DFT results

Crystal, Case, Functional, Remark, d_TS(Ru–O) of the bond cleaved in the reaction [Å], Lower bound on the imaginary frequency of the transition state [1/cm], "ZPE correction to the transition-state energy, relative to the separated reactants [eV]"
bare Ru(10-10), "reaction RuO4 → RuO3* + O*, 0.92 nm² cell", r2SCAN+rVV10, other bonds change too; r2SCAN+rVV10's magnetism here may be an artefact, 3.14, 177, -0.05